First-principles data

Task: estimate the HSE06 result for TaNbN₂ (Pm, #6) (Pm site ordering, fraction of unlike pairs = 42%) (remark: doubtful: it includes the strain energy of another functional's geometry).
Answer: total energy with respect to the Pmm2 configuration with 25% unlike-atom pairs 0.582 meV per atom